DFT results

cubic CdS (space group F$\bar{4}$3m, cubic), Ru interstitial by r²SCAN (remark: the spin is unsure; a lower state may be missing) → m$_{loc}$(Ru), q = +1, PAW-sphere projection 2.29 Bohr magnetons, m$_{loc}$(Ru), q = 0, PAW-sphere projection 1.69 Bohr magnetons
polar orthorhombic HfO$_{2}$ (space group Pca2$_{1}$, orthorhombic), Ru interstitial by r²SCAN (remark: the spin is unsure; a lower state may be missing) → m$_{loc}$(Ru), q = +5, PAW-sphere projection 1.84 Bohr magnetons, m$_{loc}$(Ru), q = +4, PAW-sphere projection 1.38 Bohr magnetons, m$_{loc}$(Ru), q = +3, PAW-sphere projection 0.75 Bohr magnetons
ferroelectric LiNbO$_{3}$ (space group R3c, rhombohedral), Ru interstitial by r²SCAN (remark: the spin is unsure; a lower state may be missing; the guest may have taken a host atom's site) → m$_{loc}$(Ru), q = +3, PAW-sphere projection 0.84 Bohr magnetons